Calculated properties

Crystal, Symmetry, Theory, θD from elastic constants [K]
ScTiTaO6, P42nm, PBEsol, 604.2